First-principles data

| Compound | Symmetry | Case | Theory | Remark | Result |
|---|---|---|---|---|---|
| Na2YScSe2S2 | P2/m | - | r²SCAN+D3(BJ) | - | mean electronic relative permittivity 5.448; long-wavelength refractive index (mean over directions) 2.334 |
| tetragonal Al2 B3 N5 | I-4m2, #119 | pressure: 8 GPa | AM05 | - | mean electronic relative permittivity 4.748; long-wavelength refractive index (mean over directions) 2.179; birefringence (extraordinary less ordinary index) -0.022 |
| Li2RaSnSe4 | I-42m | - | r²SCAN+D3(BJ) | - | mean electronic relative permittivity 5.181; long-wavelength refractive index (mean over directions) 2.276; birefringence (extraordinary less ordinary index) -0.017 |
| orthorhombic Ca4 N1 P1 Se1 | Cmcm, #63 | - | DFT (r2SCAN) | - | mean electronic relative permittivity 6.370; long-wavelength refractive index (mean over directions) 2.524 |
| hexagonal C2 Si1 Zr1 | P63mc, #186 | - | DFT-PBEsol | doubtful | mean electronic relative permittivity 14.54; long-wavelength refractive index (mean over directions) 3.813 |
| orthorhombic K1 Na2 Rb1 S1 Se1 | Imm2, #44 | - | DFT-PBEsol | - | mean electronic relative permittivity 3.813; long-wavelength refractive index (mean over directions) 1.953 |
| triclinic Ga1 La7 O12 | P1, #1 | - | DFT-PBEsol | - | mean electronic relative permittivity 4.780; long-wavelength refractive index (mean over directions) 2.186 |
| trigonal ordered KSe0.75S0.25 | P3m1, #156 | - | DFT-PBEsol | doubtful | mean electronic relative permittivity 4.132; long-wavelength refractive index (mean over directions) 2.033 |
| orthorhombic Br3 In2 K1 | Immm, #71 | - | DFT-PBEsol | - | mean electronic relative permittivity 5.042; long-wavelength refractive index (mean over directions) 2.245 |
| monoclinic ordered MgSe0.75Te0.25 | Cm, #8 | [010] axis strained uniaxially by +1% | PBEsol+D3(BJ)-ATM | - | mean electronic relative permittivity 5.029; long-wavelength refractive index (mean over directions) 2.243 |
| hexagonal Cd1 O1 Se1 Sr1 | P63mc, #186 | constrained to the BaCdOSe lattice | DFT-PBEsol | doubtful | mean electronic relative permittivity 5.633; long-wavelength refractive index (mean over directions) 2.373 |
| Ba2ScSbO6 | Fm-3m | - | DFT (LDA) | - | mean electronic relative permittivity 4.547; long-wavelength refractive index (mean over directions) 2.132; birefringence (extraordinary less ordinary index) 0.000 |
| monoclinic Cs1 Hf1 Li2 Rb1 Se4 | P2, #3 | - | DFT-PBEsol | - | mean electronic relative permittivity 4.146; long-wavelength refractive index (mean over directions) 2.036 |
| cubic Bi1 Ru1 Ta1 | F-43m, #216 | - | DFT-PBEsol | doubtful | mean electronic relative permittivity 22.18; long-wavelength refractive index (mean over directions) 4.710 |
| trigonal Br6 Pb1 Rb1 Tl1 | P312, #149 | (11-20) biaxial strain, ε = +1.5% | DFT-PBEsol | - | mean electronic relative permittivity 3.664; long-wavelength refractive index (mean over directions) 1.914 |
| Rb2InBiBrCl5 | P1 | - | DFT-PBEsol | - | mean electronic relative permittivity 4.238; long-wavelength refractive index (mean over directions) 2.059 |